Computed values

HSE06 predicts that the Ge<sub>Si</sub>-Zr<sub>Si</sub> associate in α-quartz silica (No. 154) (charge -1, spin 1/2, about C1 symmetry, nucleus: O with 1 Si at 1.59 Å and 1 Ge at 1.81 Å, 1.81 Å from the atom with the most spin) (remark: a lower, rearranged state exists) has a site-projected net spin of p character (PAW sphere) of 0.032 electrons.

r2SCAN + T-matrix and Boltzmann transport gives a vacancy on the O sublattice of rhombohedral indium gallium zinc oxide (No. 160) (ordered model, (1 Ga + 3 Zn)-coordinated O site, charge +2, no free-carrier scattering, 1e20 defects/cm³) (remark: this method missed its lab check on dopants that give free carriers; the defect's scattering is probably a little low; the real, disordered material conducts heat much less well; a lower structure may have been missed; this charge state may not be the stable one) a mode-averaged phonon-defect scattering rate at ν = 0.5 THz of 0.052 ns⁻¹, a mode-averaged phonon-defect scattering rate at ν = 1 THz of 0.83 ns⁻¹, a mode-averaged phonon-defect scattering rate at ν = 1.5 THz of 4.8 ns⁻¹ and a mode-averaged phonon-defect scattering rate at ν = 2 THz of 36 ns⁻¹.

DD-r2SCAN gives a Sc<sub>Al</sub> center in α-alumina (in its lowest form at each charge) (remark: the supercell may bias an open shell's anisotropy; not checked against measurements) a lowest principal elastic dipole moment at charge -1 and E<sub>F</sub> = E<sub>v</sub> (positive sign: defect expands the lattice) of 9.2 eV, a median eigenvalue of P<sub>ij</sub> for q = -1 and E<sub>F</sub> = E<sub>v</sub> (positive = lattice expansion) of 22.9 eV and a P<sub>1</sub> in the -1 charge state for E<sub>F</sub> = E<sub>v</sub> (elastic dipole principal values ordered P<sub>1</sub> ≥ P<sub>2</sub> ≥ P<sub>3</sub>, positive for dilatation of the crystal) of 24.1 eV.

HSE06-D3(BJ) on r2SCAN+rVV10 geometries predicts that one O2 molecule on free-standing monolayer h-BN with a triangular nine-atom hole (six B and three N) whose 9 rim atoms each carry one H (remark: r2SCAN+rVV10 missed its lab check on the few such cases measured) has an E(physisorbed system) − E(clean surface) − E(free adsorbate) of -0.110 eV.

ωB97M-V/C-PCM//B3LYP-D4 predicts that the breaking of the Si-N bond by HF<sub>2</sub>⁻(aq) in SiN_x modeled as the cluster Si(NH<sub>2</sub>)<sub>2</sub>(OH)-NHSiH<sub>3</sub> (4 further explicit waters, etchant at 1 mol/L, associative path) (remark: this method missed its lab check; the change with temperature is unreliable; probably overstates the barrier, as another protonated group would leave first; ωB97M-V's Si-N barriers are far below those from measured etch rates) has a common logarithm of the transition-state theory (TST) rate per bond per second in 1 molar etchant at 80 °C of 1.9.

r2SCAN molecular dynamics gives the recoil ejection of H from the surface of H/Mo(110) at a coverage of 10.7 atoms/nm² (kick along the outward normal to the H atom, which has 3 H-Mo bonds to the surface and is outermost, 0.84 nm² cell at 0 K, one trajectory after a recoil of 3.305 eV) an attractive force drawing H back to the surface after 2.2 fs of 1.72 eV/Å, an attractive force drawing H back to the surface after 4.75 fs of 2.03 eV/Å, an attractive force drawing H back to the surface after 7.53 fs of 1.76 eV/Å, an attractive force drawing H back to the surface after 12.43 fs of 0.60 eV/Å and an attractive force drawing H back to the surface after 19.59 fs of 0.23 eV/Å.

PBEsol predicts that an ordered alloy with C on 1 of 8 P sites in InP (F-43m) (neutral In8P7C cell of symmetry F-43m, in shear on (111) along [11-2], other stresses relaxed) has a true shear stress at a shear strain of 21% of 3.22 GPa, a true shear stress at a shear strain of 24.5% of 3.46 GPa, a true shear stress at a shear strain of 28% of 3.62 GPa, a true shear stress at a shear strain of 31.5% of 3.66 GPa, a true shear stress at a shear strain of 33.2% of 3.61 GPa and a true shear stress at a shear strain of 35% of 3.47 GPa.

r2SCAN gives an O atom (bonded to 1 Ga and 3 Zn; 3.18 Å from the defect) at an O vacancy (charge +2; the missing O was bonded to 1 Ga and 3 Zn; nearest metals Zn at 2.3 Å, Zn at 2.5 Å, Zn at 2.6 Å, Ga at 2.8 Å and Zn at 3.2 Å) in amorphous In-Ga-Zn oxide (In:Ga:Zn = 1:3:6) (remark: such values missed their lab check; a learned potential made the glass; includes a lasting rearrangement of the glass) a nuclear quadrupole coupling constant C_Q of ¹⁷O of -3.40 MHz and an EFG asymmetry parameter η of 0.42.

RPBE//rev-vdW-DF2 gives the elementary step RuH<sub>2</sub>(PF<sub>3</sub>)<sub>4</sub>* → RuH(PF<sub>3</sub>)<sub>4</sub>* + H* on RuAl(100) (Al termination) with C<sub>2</sub>H<sub>5</sub> pre-adsorbed at 4.3 per nm² (1.61 nm² cell) (remark: an adsorbed state may be short-lived; only a state on top of the layer, and a chemisorbed one may have been missed; the program warned about an electronic state; the reactant is unbound in this method, so this means little) an intrinsic activation energy of the surface step, from the adsorbed reactant of 3.01 eV.

LAK on r2SCAN geometries gives a Zn atom (bonded to 6 O; to 5 O without the defect; 2.62 Å from the defect) at interstitial H (charge -1; as a hydroxyl; nearest metals Zn at 2.4 Å, Zn at 2.5 Å, Zn at 2.5 Å, Zn at 2.6 Å and In at 3.0 Å) in amorphous In-Zn mixed oxide with a molar In-to-Zn ratio of 2:1 (remark: such values missed their lab check; a learned potential made the glass; it may ionize in a larger cell; metals trap two of the electrons, and in HSE06 such forms are almost never as stable as charge +1) a ⁶⁷Zn quadrupole coupling constant (C_Q) of -15.6 MHz.

G0W0@r2SCAN + r2SCAN relaxation energies gives a Br<sub>F</sub> center in rhombohedral aluminum fluoride (remark: the host's gap may be too narrow; not converged with the cell's size; not checked against measurements) a charge-state transition level (+/0) referenced to the VBM of 5.04 eV.

HSE06 on r2SCAN geometries predicts that an O atom (bonded to 2 Ga and 1 Zn at 1.82 to 2.04 Å) in amorphous InGaZnO_x (In/Ga/Zn molar ratio 1/3/2) (defect-free, quenched sample 8) (remark: such values missed their lab check; a learned potential made the glass) has a nuclear quadrupole coupling constant C_Q of ¹⁷O of 5.79 MHz.

r2SCAN-D4//ωB97X-D3(BJ) gives the gas-phase ion-pair formation e⁻ + CoCp(C4H6) → Co(C4H6)⁺ + Cp⁻ + e⁻ (ligand: butadiene) (remark: not checked against measurements) a thermochemical onset at 0 K of 9.11 eV.

HSE06 predicts that S-decorated O vacancy near the interface of amorphous HfO<sub>2</sub> on amorphous InGaZnO<sub>4</sub> (5.7 Å into the amorphous HfO2 from interface 1) (remark: one site in one model; the defect moves or rebonds away from this site; this method missed its lab check) has an isotropic 33S hyperfine splitting constant of the atom bearing the most spin density, in the +1 charge state of 49.3 MHz.

HSE06+D3(BJ)//r2SCAN+rVV10 gives one Ti adatom on 4H-polytype SiC(0001) with every top Si capped by one H (including any reaction with the surface) (remark: the same calculation in r2SCAN+rVV10 missed its lab check; it reacts with the surface, and a lower structure may well be missing) an energy released on adsorbing a free atom from vacuum (positive if exothermic) of 2.21 eV.

PBEsol ΔSCF on r2SCAN geometries gives the Si<sub>Hf</sub>-Sr<sub>Hf</sub> associate in baddeleyite-type hafnium oxide (charge -2, atom: O with 1 Si at 1.66 Å, 1 Hf at 2.08 Å and 1 Sr at 2.41 Å, 1.7 Å from the defect) (remark: such values missed their lab check) an O 1s core-level shift relative to the same site in the perfect crystal of 0.10 eV and a ΔE<sub>B</sub>(O 1s) relative to the perfect-crystal O site average of -0.14 eV.

HISS gives an As<sub>O</sub> center in monoclinic zirconia (on the O site with 3 Zr neighbours at a mean 2.09 Å, net spin 0 μB at charge +7 and 1 μB at charge +6) (remark: it has rearranged away from the named sites; one charge is never the lowest (negative U); an unsure charge correction; one vibration describes it poorly; such values missed their lab check) a S<sub>HR</sub> in charge state +7, from the geometry of charge state +6 of 64, a ħω_eff, charge state q = +7, along the +7/+6 configuration coordinate of 37 meV, a S<sub>HR</sub> in charge state +6, from the geometry of charge state +7 of 68 and a ħω_eff, charge state q = +6, along the +7/+6 configuration coordinate of 29 meV.

harmonic transition-state theory on optB88-vdW//rev-vdW-DF2 predicts that the reaction Al(CH3CH(CH2)CH3)3* → Al(CH3CH(CH2)CH3)2* + CH3CH(CH2)CH3* on Al-terminated θ-CuAl2(001) precovered with 1.6 hfac per nm² (1.83 nm² cell, hfac: hexafluoroacetylacetonate) (remark: the same calculation in rev-vdW-DF2 missed its lab check on clean surfaces' barriers; the surface itself rearranges; it may split as it lands; the barrier may be far too high, as the top wasn't joined to the reactant; no saddle, as the path falls straight to the products; may be too fast, as any rise to the separated fragments isn't counted) has a log10 of the forward rate coefficient in s⁻¹ at 200 °C of 4.8, a log10 of the forward rate coefficient in s⁻¹ at 300 °C of 5.7 and a log10 of the forward rate coefficient in s⁻¹ at 400 °C of 6.4.

r2SCAN predicts that an O atom (bonded to 3 Ga; 2.88 Å from the defect) (the lower in shift of 2 such) at an O vacancy holding one H (charge -1; as H on metal; the missing O was bonded to 3 Ga; nearest metals Ga at 1.6 Å, Ga at 1.9 Å, Ga at 2.1 Å, Ga at 3.2 Å and Ga at 3.4 Å) in amorphous Ga<sub>2</sub>O<sub>3</sub> (a-Ga<sub>2</sub>O<sub>3</sub>) (remark: not checked against measurements; a learned potential made the glass; metals trap two of the electrons; without the cell's charged background, about 0.2 eV higher per unit of positive charge; with the core hole its sign may differ) has an initial-state chemical shift of the O 1s binding energy from its mean in the defect-free film of -0.32 eV and an initial-state ΔBE(O 1s) vs. the same atom without the defect of -0.05 eV.

r2SCAN predicts that an In atom (bonded to 6 O; 3.97 Å from the defect) at an O vacancy holding two H (charge 0; as two H on metals; the missing O was bonded to 3 In; nearest metals In at 1.9 Å, In at 2.3 Å, In at 2.4 Å, Zn at 3.2 Å and Zn at 3.3 Å) in amorphous In-Zn mixed oxide with a molar In-to-Zn ratio of 1:1 (remark: not checked against measurements; a learned potential made the glass; includes a lasting rearrangement of the glass; with the core hole its sign may differ) has an initial-state chemical shift of the In 1s binding energy from its mean in the defect-free film of -0.10 eV and an initial-state ΔBE(In 1s) vs. the same atom without the defect of 0.24 eV.

r2SCAN ΔSCF on r2SCAN+rVV10 geometries predicts that a Zn atom (in C2H5Zn; bonded to C, and to 3 Ru of the surface) of reacted ZnEt2 (split into C2H5Zn (on Ru) and C2H5 (on Ru)) on Ru(0001), with a quarter layer of O in hcp hollows (2×2) (coverage 0.57 per nm²) (remark: its lab check passed, but had no case like this; its calibration, in a metal, may not carry over; other products may be lower) has a Zn 2p3/2 binding energy (referenced to the Fermi level, calibrated to one measured line) of 1021.15 eV.

r2SCAN+rVV10//rev-vdW-DF2 gives RhCl(CO)<sub>2</sub>* dissociation to Rh(CO)<sub>2</sub>* + Cl* on NH/Rh(211) with 7.5 NH species/nm² (1.07 nm² cell) (remark: the same calculation in rev-vdW-DF2 missed its lab check on clean surfaces' barriers; the layer rearranges into a higher form than its reference, and a lower one may exist; an adsorbed state may be short-lived; the slab's lower magnetic state isn't used) an intrinsic activation energy of the surface step, from the adsorbed reactant of 0.00 eV.

r2SCAN+rVV10 predicts that polar Pca2₁ orthorhombic Hf<sub>0.5</sub>Zr<sub>0.5</sub>O<sub>2</sub> (clamped to the polar phase's (101) plane at +2% biaxial strain, in its own lowest orientation, one quasi-random Hf16Zr16O64 cell) (remark: not checked against measurements) has a shortest axis of the pseudocubic unit cell of 5.072 Å, a b<sub>pc</sub> (a<sub>pc</sub> ≤ b<sub>pc</sub> ≤ c<sub>pc</sub>) of 5.141 Å and a longest pseudocubic lattice constant of 5.260 Å.

r2SCAN predicts that interstitial Mn in zinc-blende AlAs (F-43m) (in the lowest form on its migration path) (remark: not checked against measurements) has a relaxation volume in charge state +2 with the Fermi level at the valence band maximum of 12.9 Å3 and a ΔV<sub>rel</sub> (q = +2, E<sub>F</sub> = E<sub>C</sub>) of 6.6 Å3.